Simulation summary

We ran DFT (r2SCAN) on an O atom (neighbours Zn at 2.03 Å (which has 4 O), In at 2.07 Å (5 O), In at 2.12 Å (5 O), In at 2.42 Å (4 O); 4.47 Å from the defect) at an O vacancy holding one H (charge 0; as H on metal; the missing O was bonded to 1 In, 1 Ga and 1 Zn; nearest metals Ga at 1.7 Å, Zn at 2.2 Å, In at 2.6 Å, Zn at 3.1 Å and Zn at 3.5 Å) in amorphous InGaZnO4 of low density (5.53 g/cm³) (remark: not checked against measurements; a learned potential made the glass; this form is never the stable one in HSE06) and found that its ¹⁷O a_iso is -94.0 MHz, its smallest-magnitude principal value of the ¹⁷O hyperfine tensor is -82.0 MHz, its intermediate-magnitude principal value of the ¹⁷O hyperfine tensor is -83.0 MHz and its principal ¹⁷O hyperfine coupling constant of largest magnitude is -116 MHz. We ran DFT (r2SCAN) on an O atom (neighbours Zn at 2.15 Å (which has 4 O), In at 2.15 Å (6 O), In at 2.17 Å (6 O), In at 2.18 Å (4 O); 3.43 Å from the defect) at an O vacancy holding one H (charge 0; as H on metal; the missing O was bonded to 3 In and 1 Zn; nearest metals Zn at 1.9 Å, In at 2.0 Å, In at 2.3 Å, In at 2.6 Å and Zn at 3.7 Å) in amorphous In-Ga-Zn oxide (In:Ga:Zn = 1:1:2) (remark: not checked against measurements; a learned potential made the glass; it may ionize in a larger cell; this form is never the stable one in HSE06) and found that its ¹⁷O a_iso is -71.6 MHz, its smallest-magnitude principal value of the ¹⁷O hyperfine tensor is -62.1 MHz, its intermediate-magnitude principal value of the ¹⁷O hyperfine tensor is -62.3 MHz and its principal ¹⁷O hyperfine coupling constant of largest magnitude is -90.3 MHz. When an O atom (neighbours Ga at 1.88 Å (which has 3 O), Ga at 1.90 Å (5 O), Zn at 2.04 Å (5 O); 3.01 Å from the defect) at an O vacancy (charge +1; the missing O was bonded to 2 Ga and 1 Zn; nearest metals Ga at 1.9 Å, Zn at 2.2 Å, Ga at 2.7 Å, Ga at 3.1 Å and Ga at 3.3 Å) in amorphous Ga-Zn oxide (Ga:Zn = 2:1) is calculated with LAK on r2SCAN geometries (remark: not checked against measurements; a learned potential made the glass; this form is never the stable one in HSE06), the ¹⁷O a_iso is -48.2 MHz, the smallest-magnitude principal value of the ¹⁷O hyperfine tensor is -36.8 MHz, the intermediate-magnitude principal value of the ¹⁷O hyperfine tensor is -37.0 MHz and the principal ¹⁷O hyperfine coupling constant of largest magnitude is -70.9 MHz. We ran DFT (r2SCAN) on an O atom (neighbours Ga at 1.85 Å (which has 4 O), Zn at 1.89 Å (2 O), Zn at 1.90 Å (4 O); 3.25 Å from the defect) at an O vacancy with one H 4.0 Å away (charge 0; as H on metal; the missing O was bonded to 1 Ga and 3 Zn; the metals nearest to the vacant site are Zn at 1.6 Å, Zn at 1.7 Å, Zn at 1.8 Å, Zn at 3.5 Å and Zn at 3.5 Å) in a-InGaZnO (In:Ga:Zn = 1:3:6) (remark: not checked against measurements; a learned potential made the glass; this form is never the stable one in HSE06) and found that its ¹⁷O a_iso is -50.7 MHz, its smallest-magnitude principal value of the ¹⁷O hyperfine tensor is -41.7 MHz, its intermediate-magnitude principal value of the ¹⁷O hyperfine tensor is -42.3 MHz and its principal ¹⁷O hyperfine coupling constant of largest magnitude is -68.2 MHz.